Computed values

With HSE06 hybrid DFT, we obtain for a P_O center in tetragonal rutile stannic oxide (charge +3, P relaxed off the site, like an interstitial beside a vacancy) a phosphorus–oxygen separation (2 closest O atoms neighbouring P or its initial position) of 1.63 angstrom, a spring constant for stretching between phosphorus and each of the 2 closest oxygen atoms adjacent to it or to its initial position of 20.2 eV/Å², a minimum phosphorus–tin separation within the combined coordination environment of P and its starting site of 2.39 angstrom, a longitudinal spring constant between phosphorus and its nearest tin atom among the neighbors of its relaxed and initial positions of 15.6 eV/Å², a d(P–Sn) for the 2nd–3rd closest Sn neighboring P or its starting site of 3.10 angstrom and a P–Sn bond-stretching force constant k (2nd–3rd closest Sn among the neighbours of P and of its original site) of 1.8 eV/Å².